pyrite CuS2 by r2SCAN, with independent particles => extinction coefficient k of the film at 193 nm 1.26, film refractive index at 193 nm 2.61
AlGaS2 in C2/c by r2SCAN with the gap of HSE06, with independent particles => extinction coefficient k of the film at 193 nm 1.81, film refractive index at 193 nm 2.25
Cu2LuO4 in I41/a by r2SCAN+U with the gap of HSE06, with independent particles => extinction coefficient k of the film at 193 nm 0.59, film refractive index at 193 nm 1.60
Ba2OSe in Pmmn by r2SCAN+rVV10 with the gap of HSE06, with independent particles => extinction coefficient k of the film at 193 nm 1.27, film refractive index at 193 nm 2.21
Mn2Ni8Ga3Al2Si in P4mm by r2SCAN, with independent particles => extinction coefficient k of the film at 193 nm 2.10, film refractive index at 193 nm 2.15, film thickness required to reach an optical density of 3 at 193 nm 50 nm
Mg2CaN2 in P-3m1 by r2SCAN with the gap of HSE06, with independent particles => extinction coefficient k of the film at 193 nm 1.35, film refractive index at 193 nm 2.31
AcRhO3 in Pnma by r2SCAN with the gap of HSE06, with independent particles => extinction coefficient k of the film at 193 nm 1.02, film refractive index at 193 nm 2.28
Al7Mg5O16 in P2/m by r2SCAN, with independent particles => extinction coefficient k of the film at 193 nm 0.08, film refractive index at 193 nm 1.93
A15 Mo3Ge by r2SCAN, with independent particles => extinction coefficient k of the film at 193 nm 2.68, film refractive index at 193 nm 2.00, film thickness required to reach an optical density of 3 at 193 nm 39 nm
Nb2TiMgBa4O12 in R-3m by r2SCAN with the gap of HSE06, with independent particles => extinction coefficient k of the film at 193 nm 1.32, film refractive index at 193 nm 2.15
TaMgN2 in I41/amd by r2SCAN, with independent particles => extinction coefficient k of the film at 193 nm 1.43, film refractive index at 193 nm 2.41
SbOF in P4/nmm by r2SCAN+rVV10 with the gap of HSE06, with independent particles => extinction coefficient k of the film at 193 nm 0.83, film refractive index at 193 nm 2.44
Re2AgB3 in P-3m1 by r2SCAN+rVV10, with independent particles => extinction coefficient k of the film at 193 nm 2.03, film refractive index at 193 nm 2.16, film thickness required to reach an optical density of 3 at 193 nm 52 nm
V2NiO6 in C2/m by r2SCAN with the gap of HSE06, with independent particles => extinction coefficient k of the film at 193 nm 1.43, film refractive index at 193 nm 2.29
SrMg2N2 in Pnma by r2SCAN with the gap of HSE06, with independent particles => extinction coefficient k of the film at 193 nm 1.52, film refractive index at 193 nm 2.12
GaIr2Sc in Fm-3m by r2SCAN+rVV10, with independent particles => extinction coefficient k of the film at 193 nm 2.42, film refractive index at 193 nm 1.76, film thickness required to reach an optical density of 3 at 193 nm 44 nm